First-principles data

LAK on r2SCAN geometries predicts that an O atom (bonded to 2 In and 2 Zn; 3.51 Å from the defect) at an O vacancy (charge 0; the missing O was bonded to 3 In and 1 Zn; nearest metals In at 1.7 Å, Zn at 1.8 Å, In at 2.1 Å, In at 2.6 Å and Zn at 3.5 Å) in amorphous multicomponent oxide with In, Ga and Zn cations in a mole ratio of 2:1:2 (remark: such values missed their lab check; a learned potential made the glass) has an electric quadrupole coupling constant C_Q of the O-17 nucleus of 1.40 MHz.

r2SCAN meta-GGA gives an O atom (bonded to 2 Ga and 1 Zn; to 3 Ga without the defect; 3.64 Å from the defect) at an O vacancy with one H 4.1 Å away (charge -1; as H on metal; the missing O was bonded to 2 Ga and 1 Zn; the metals nearest to the vacant site are Zn at 1.3 Å, Ga at 1.4 Å, Ga at 2.5 Å, Ga at 3.3 Å and Ga at 3.7 Å) in non-crystalline Ga-Zn oxide of metal composition Ga:Zn = 2:1 (remark: such values missed their lab check; a learned potential made the glass; metals trap two of the electrons; includes a lasting rearrangement of the glass) an electric quadrupole coupling constant C_Q of the O-17 nucleus of 4.99 MHz and an electric-field-gradient (EFG) asymmetry η of 0.68.

r2SCAN meta-GGA gives an O atom (bonded to 3 In at 2.05 to 2.15 Å) in non-crystalline In-Ga oxide of metal composition In:Ga = 1:2 (melt-quench model no. 8, without defects) (remark: such values missed their lab check; a learned potential made the glass) an electric quadrupole coupling constant C_Q of the O-17 nucleus of 5.94 MHz and an electric-field-gradient (EFG) asymmetry η of 0.24.

HSE06 on r2SCAN geometries predicts that an O atom (bonded to 1 In and 2 Ga; 2.71 Å from the defect) at interstitial H (charge +1; as a hydroxyl; nearest metals Ga at 2.4 Å, Ga at 2.5 Å, Ga at 2.9 Å, Ga at 2.9 Å and In at 3.4 Å) in amorphous multicomponent oxide with In, Ga and Zn cations in a mole ratio of 2:3:1 (remark: such values missed their lab check; a learned potential made the glass) has an electric quadrupole coupling constant C_Q of the O-17 nucleus of 4.96 MHz.

r2SCAN meta-GGA predicts that an O atom (bonded to 2 Ga and 1 Zn; 2.80 Å from the defect) at an O vacancy holding one H (charge -1; as H on metal; the missing O was bonded to 2 Ga and 1 Zn; nearest metals Ga at 1.9 Å, Zn at 2.1 Å, Ga at 2.6 Å, Zn at 3.0 Å and Zn at 3.1 Å) in non-crystalline Ga-Zn oxide of metal composition Ga:Zn = 1:1 (remark: such values missed their lab check; a learned potential made the glass; metals trap two of the electrons) has an electric quadrupole coupling constant C_Q of the O-17 nucleus of 4.97 MHz and an electric-field-gradient (EFG) asymmetry η of 0.50.

LAK on r2SCAN geometries predicts that an O atom (bonded to 3 In and 1 Zn; 3.17 Å from the defect) at interstitial H (charge +1; as a hydroxyl; nearest metals Ga at 2.4 Å, Zn at 2.4 Å, Zn at 2.6 Å, In at 2.6 Å and In at 2.7 Å) in amorphous multicomponent oxide with In, Ga and Zn cations in a mole ratio of 3:2:1 (remark: such values missed their lab check; a learned potential made the glass) has an electric quadrupole coupling constant C_Q of the O-17 nucleus of -3.06 MHz.

HSE06 on r2SCAN geometries gives an O atom (bonded to 1 In, 1 Ga and 1 Zn; 3.58 Å from the defect) (the higher in coupling of 2 such) at an O vacancy (charge +2; the missing O was bonded to 2 Ga and 1 Zn; nearest metals Zn at 2.0 Å, Ga at 2.3 Å, Ga at 2.6 Å, In at 3.0 Å and Ga at 3.7 Å) in amorphous multicomponent oxide with In, Ga and Zn cations in a mole ratio of 1:4:1 (remark: such values missed their lab check; a learned potential made the glass; includes a lasting rearrangement of the glass) an electric quadrupole coupling constant C_Q of the O-17 nucleus of 6.13 MHz.

r2SCAN meta-GGA gives an O atom (bonded to 2 In and 2 Zn; 3.34 Å from the defect) at an O vacancy (charge +2; the missing O was bonded to 3 In and 1 Zn; nearest metals Zn at 1.8 Å, In at 2.5 Å, In at 2.7 Å, In at 2.7 Å and Zn at 3.0 Å) in non-crystalline In-Zn oxide of metal composition In:Zn = 1:1 (remark: such values missed their lab check; a learned potential made the glass; includes a lasting rearrangement of the glass) an electric quadrupole coupling constant C_Q of the O-17 nucleus of -2.87 MHz and an electric-field-gradient (EFG) asymmetry η of 0.88.

LAK on r2SCAN geometries predicts that an O atom (bonded to 3 In; to 4 In without the defect; 2.97 Å from the defect) at interstitial H (charge -1; as a hydroxyl; nearest metals In at 2.7 Å, In at 2.7 Å, In at 2.9 Å, In at 3.3 Å and In at 3.3 Å) in non-crystalline In-Zn oxide of metal composition In:Zn = 5:1 (remark: such values missed their lab check; a learned potential made the glass; metals trap two of the electrons, and in HSE06 such forms are almost never as stable as charge +1; includes a lasting rearrangement of the glass) has an electric quadrupole coupling constant C_Q of the O-17 nucleus of 2.09 MHz.

LAK on r2SCAN geometries gives an O atom (bonded to 3 In and 1 Zn; 3.03 Å from the defect) at an O vacancy (charge +2; the missing O was bonded to 3 In and 1 Zn; nearest metals In at 2.2 Å, Zn at 2.2 Å, In at 2.5 Å, In at 2.5 Å and Zn at 3.2 Å) in non-crystalline In-Zn oxide of metal composition In:Zn = 1:2 (remark: such values missed their lab check; a learned potential made the glass; includes a lasting rearrangement of the glass) an electric quadrupole coupling constant C_Q of the O-17 nucleus of -1.34 MHz.

LAK on r2SCAN geometries gives an O atom (bonded to 1 In and 3 Zn; 2.62 Å from the defect) at an O vacancy (charge 0; the missing O was bonded to 1 In and 3 Zn; nearest metals Zn at 1.8 Å, Zn at 1.9 Å, In at 2.2 Å, Zn at 2.8 Å and Zn at 3.4 Å) in non-crystalline In-Zn oxide of metal composition In:Zn = 1:3 (remark: such values missed their lab check; a learned potential made the glass) an electric quadrupole coupling constant C_Q of the O-17 nucleus of -1.60 MHz.

HSE06 on r2SCAN geometries predicts that an O atom (bonded to 2 In and 1 Ga; 3.03 Å from the defect) at an O vacancy with one H 3.6 Å away (charge -1; as H on metal; the missing O was bonded to 3 In and 1 Zn; the metals nearest to the vacant site are In at 1.7 Å, In at 2.0 Å, In at 2.3 Å, In at 3.5 Å and In at 3.9 Å) in amorphous multicomponent oxide with In, Ga and Zn cations in a mole ratio of 10:1:1 (remark: such values missed their lab check; a learned potential made the glass; it may ionize in a larger cell; metals trap two of the electrons, and in HSE06 such forms are almost never as stable as charge +1) has an electric quadrupole coupling constant C_Q of the O-17 nucleus of 4.52 MHz.

HSE06 on r2SCAN geometries predicts that an O atom (bonded to 3 In and 1 Ga at 1.93 to 2.28 Å) in non-crystalline In-Ga oxide of metal composition In:Ga = 2:1 (melt-quench model no. 7, without defects) (remark: such values missed their lab check; a learned potential made the glass) has an electric quadrupole coupling constant C_Q of the O-17 nucleus of 3.27 MHz.

HSE06 on r2SCAN geometries gives an O atom (bonded to 1 Ga and 3 Zn at 1.88 to 2.16 Å) in non-crystalline Ga-Zn oxide of metal composition Ga:Zn = 1:5 (melt-quench model no. 5, without defects) (remark: such values missed their lab check; a learned potential made the glass) an electric quadrupole coupling constant C_Q of the O-17 nucleus of 4.20 MHz.

r2SCAN meta-GGA gives an O atom (bonded to 1 In, 1 Ga and 1 Zn; 2.93 Å from the defect) at an O vacancy holding one H (charge +1; as H on metal; the missing O was bonded to 3 In; nearest metals In at 2.1 Å, In at 2.3 Å, In at 2.5 Å, Zn at 3.4 Å and In at 3.5 Å) in amorphous In-Ga-Zn oxide (In:Ga:Zn = 5:1:6) (remark: such values missed their lab check; a learned potential made the glass) an electric quadrupole coupling constant C_Q of the O-17 nucleus of 3.95 MHz and an electric-field-gradient (EFG) asymmetry η of 0.26.

HSE06 on r2SCAN geometries gives an O atom (bonded to 2 Ga and 1 Zn; 2.84 Å from the defect) at an O vacancy holding one H (charge -1; as H on metal; the missing O was bonded to 1 Ga and 3 Zn; nearest metals Ga at 1.8 Å, Zn at 2.0 Å, Zn at 2.0 Å, Zn at 2.6 Å and In at 3.3 Å) in amorphous multicomponent oxide with In, Ga and Zn cations in a mole ratio of 1:3:6 (remark: such values missed their lab check; a learned potential made the glass; it may ionize in a larger cell; metals trap two of the electrons, and in HSE06 such forms are almost never as stable as charge +1) an electric quadrupole coupling constant C_Q of the O-17 nucleus of 4.46 MHz.

LAK on r2SCAN geometries predicts that an O atom (bonded to 4 In; 3.16 Å from the defect) at an O vacancy with one H 3.7 Å away (charge -1; as H on metal; the missing O was bonded to 1 In and 2 Zn; the metals nearest to the vacant site are Zn at 1.7 Å, In at 1.8 Å, Zn at 1.8 Å, Zn at 3.0 Å and In at 3.4 Å) in non-crystalline In-Zn oxide of metal composition In:Zn = 2:1 (remark: such values missed their lab check; a learned potential made the glass; it may ionize in a larger cell; metals trap two of the electrons, and in HSE06 such forms are almost never as stable as charge +1) has an electric quadrupole coupling constant C_Q of the O-17 nucleus of 2.03 MHz.

LAK on r2SCAN geometries gives an O atom (bonded to 2 In and 2 Ga; 3.76 Å from the defect) at interstitial H (charge -1; as a hydroxyl; nearest metals Ga at 2.4 Å, In at 2.7 Å, In at 2.8 Å, Ga at 3.0 Å and Ga at 3.1 Å) in amorphous In-Ga oxide (In:Ga = 1:1) (remark: such values missed their lab check; a learned potential made the glass; it may ionize in a larger cell; metals trap two of the electrons, and in HSE06 such forms are almost never as stable as charge +1) an electric quadrupole coupling constant C_Q of the O-17 nucleus of 2.28 MHz.

r2SCAN meta-GGA predicts that an O atom (bonded to 3 Ga at 1.85 to 1.94 Å) in non-crystalline In-Ga oxide of metal composition In:Ga = 1:5 (melt-quench model no. 6, without defects) (remark: such values missed their lab check; a learned potential made the glass) has an electric quadrupole coupling constant C_Q of the O-17 nucleus of 6.44 MHz and an electric-field-gradient (EFG) asymmetry η of 0.32.

r2SCAN meta-GGA predicts that an O atom (neighbours Ga at 1.85 Å (which has 5 O), Ga at 1.90 Å (5 O), Ga at 1.94 Å (4 O); 2.62 Å from the defect) at interstitial H (charge -1; as H on metal; nearest metals Ga at 1.7 Å, Ga at 1.8 Å, Ga at 2.6 Å, Ga at 2.9 Å and Ga at 3.2 Å) in amorphous Ga$_{2}$O$_{3}$ (a-Ga$_{2}$O$_{3}$) (remark: such values missed their lab check; a learned potential made the glass; usually not the lowest form at this charge) has an electric quadrupole coupling constant C_Q of the O-17 nucleus of 4.95 MHz and an electric-field-gradient (EFG) asymmetry η of 0.65.

HSE06 on r2SCAN geometries gives an O atom (bonded to 1 In, 1 Ga and 1 Zn; 2.96 Å from the defect) at an O vacancy (charge +2; the missing O was bonded to 1 In, 1 Ga and 1 Zn; nearest metals In at 2.1 Å, Ga at 2.1 Å, Zn at 2.4 Å, In at 3.2 Å and Ga at 3.3 Å) in amorphous multicomponent oxide with In, Ga and Zn cations in a mole ratio of 3:1:1 (remark: such values missed their lab check; a learned potential made the glass) an electric quadrupole coupling constant C_Q of the O-17 nucleus of -3.48 MHz.

r2SCAN meta-GGA gives an O atom (bonded to 2 In and 1 Ga; 2.75 Å from the defect) at an O vacancy holding one H (charge -1; as H on metal; the missing O was bonded to 4 In; nearest metals In at 1.6 Å, In at 2.0 Å, In at 2.3 Å, In at 2.7 Å and In at 3.8 Å) in amorphous In-Ga-Zn oxide (In:Ga:Zn = 4:1:1) (remark: such values missed their lab check; a learned potential made the glass; it may ionize in a larger cell; metals trap two of the electrons, and in HSE06 such forms are almost never as stable as charge +1) an electric quadrupole coupling constant C_Q of the O-17 nucleus of 5.57 MHz and an electric-field-gradient (EFG) asymmetry η of 0.34.

r2SCAN meta-GGA gives an O atom (bonded to 4 Zn; 2.97 Å from the defect) at an O vacancy holding one H (charge -1; as H on metal; the missing O was bonded to 1 In and 3 Zn; nearest metals Zn at 1.9 Å, Zn at 2.0 Å, Zn at 2.1 Å, In at 2.6 Å and Zn at 3.1 Å) in non-crystalline In-Zn oxide of metal composition In:Zn = 1:5 (remark: such values missed their lab check; a learned potential made the glass; metals trap two of the electrons, and in HSE06 such forms are almost never as stable as charge +1) an electric quadrupole coupling constant C_Q of the O-17 nucleus of -1.84 MHz and an electric-field-gradient (EFG) asymmetry η of 0.47.

LAK on r2SCAN geometries gives an O atom (bonded to 2 Ga and 1 Zn; 3.93 Å from the defect) at an O vacancy (charge 0; the missing O was bonded to 3 Ga; nearest metals Ga at 1.6 Å, Ga at 1.6 Å, Ga at 2.9 Å, Zn at 3.7 Å and Ga at 3.7 Å) in non-crystalline Ga-Zn oxide of metal composition Ga:Zn = 5:1 (remark: such values missed their lab check; a learned potential made the glass) an electric quadrupole coupling constant C_Q of the O-17 nucleus of 5.20 MHz.